First-principles data

Within r2SCAN on r2SCAN+rVV10 geometries, a surface O atom (bonded to 3 Hf, and to Si of the adsorbate; 1.0 Å below the adsorbate-free surface's top heavy atom) beside intact adsorbed Si(nPr)(OMe)3 on hydroxylated monoclinic HfO2(-111), with 2.3 terminal OH and 2.3 bridging OH per nm² (coverage 0.76 per nm²) is found to have a Bader charge of O (ground state) of -1.49 e and a Bader charge of O (with the core hole, counting its charge) of -0.89 e. planar-constrained hexagonal h-Al0.67Sc0.33N with 8.33% of the cations replaced by B (ε_xx = ε_yy = +2% referred to the wurtzite phase's (0001) plane, one SQS realization, Al28Sc16B4N48) was studied in r2SCAN+rVV10, where its effective coordination number of N equals 3.3 and its mean bond length of N equals 1.859 Å.